DFT results

compound & symmetry & case & theory & remark & result \\
\hline
polar orthorhombic (Pca21) HfO2 with Al on 12.5% of the cation sites and Nb on 12.5% of the cation sites & - & stress-free, one quasi-random Hf24Al4Nb4O64 cell, uniform polarization reversal with oxygen crossing the cation planes, through Pbcm & HSE06 on r2SCAN+rVV10 geometries & not checked against measurements & energy barrier to polarisation reversal, ΔE_b 193.7 meV per formula unit \\
gaseous Ge(CH2tBu)Cl3 & - & name: trichloro(neopentyl)germane & B2GP-PLYP-D3(BJ)//ωB97X-D3(BJ) & not checked against measurements & VIE 10.55 eV; adiabatic electron affinity (EA_a) 1.17 eV; vertical electron detachment energy of the anion 3.01 eV \\
CCCC* → 2 C2* on the Si-terminated (112) surface of tetragonal MoSi₂ & - & - & r2SCAN+rVV10//rev-vdW-DF2 & the same calculation in rev-vdW-DF2 missed its lab check; the saddle has no imaginary mode on a rigid slab; the surface itself rearranges; the barrier may be too low, as DFT didn't follow the whole path & forward activation barrier from the adsorbed reactant 1.93 eV \\
bare AlN (10-10) substrate & - & surface Al atom (bonded to 3 N, and to O of the adsorbate; 0.1 Å below the adsorbate-free surface's top heavy atom) beside intact adsorbed H2O2, areal coverage of 1.08 per square nanometer & HSE06 ΔSCF on r2SCAN+rVV10 geometries & its lab check passed, but had no case like this; at best metastable, as a reacted form is lower & Al 2p3/2 binding energy shift relative to the substrate peak 0.59 eV \\
InGaZnO₄ & P2/m, no. 10 & point defect Ir_Ga, Ga and Zn ordered in rows, charge +1, spin 1/2, about Cs symmetry, nucleus: O with 1 Ir at 1.89 Å, 2 Zn at 2.05 to 2.07 Å and 1 Ga at 2.23 Å, 1.89 Å from the atom with the most spin & HSE06 & - & atomic p spin population ρ_p (PAW sphere) 0.084 electrons \\
amorphous mixed oxide of indium, gallium and zinc in the atomic proportions 1:3:6 & - & O atom (bonded to 1 Ga and 3 Zn at 1.87 to 2.21 Å), quenched, defect-free, sample ID 3 & HSE06 on r2SCAN geometries & such values missed their lab check; a learned potential made the glass; the sign means little, as η is near 1 & ¹⁷O QCC (C_Q) 3.39 MHz \\
wurtzite ZnO with 2.08% of the anions replaced by S & - & no applied stress or strain, modeled with a Zn₄₈O₄₇S cell & HSE06 & the same calculation in r2SCAN+rVV10 missed its lab check & ε_∞,⊥ 3.77; ion-clamped dielectric constant parallel to c 3.84 \\
gaseous Hf(OMe)2⁻ & - & doublet, anion of: dimethoxohafnium & ωB97X-D3(BJ) & - & zero-point vibrational energy 2.205 eV \\